| Crystal | System | Functional | Remark | Mean ICOHP of the intact back bonds to Ge, Si before the modification (surface Ge bonded to 1 Br of the added atoms) [eV] | Mean ICOHP of the intact back bonds to Ge, Si after the modification (surface Ge bonded to 1 Br of the added atoms) [eV] |
|---|---|---|---|---|---|
| initially bare Si0.5Ge0.5(100), with buckled dimers (p(2×2)), after adsorbing 8.2 Br per nm² | 1.23 nm^2 surface supercell | r²SCAN+rVV10 | a rebuilt layer, which a real surface needn't reach; from a provisional projection; one random arrangement of the alloy | -4.66 | -5.14 |